Calculated properties

Task: estimate the GFN1-xTB (tight binding) result for NbWS2Se2 [P3m1] (-1.5% equibiaxial strain in (0001)).
Answer: mean density of states in a window of roughly ±0.2 eV centred on EF 0.745 states/eV per atom, elastic strain energy 4.111 meV/atom and direction-averaged in-plane stress σip (positive for tension) -2.611 GPa

Q: What does revTPSS give for Hf2CN [R-3m] (+3% biaxial strain parallel to (11-20), zero out-of-plane strain)?
A: The mean density of states in a window of roughly ±0.2 eV centred on EF is 0.238 states/eV per atom and the mean magnitude of the group velocity on the Fermi surface is 8.656 10⁵ m/s.

Q: What does DFT (PBE) give for B32 sodium thallide?
A: The mean density of states in a window of roughly ±0.2 eV centred on EF is 0.411 states/eV per atom, the mean magnitude of the group velocity on the Fermi surface is 6.686 10⁵ m/s, the free-carrier plasma energy averaged over all directions is 3.969 eV and the direction-averaged ρλ is 21.66 10⁻¹⁶ Ω m².

Task: estimate the DFT (PBE) result for NbAl3C4 [Cmmm].
Answer: mean density of states in a window of roughly ±0.2 eV centred on EF 0.523 states/eV per atom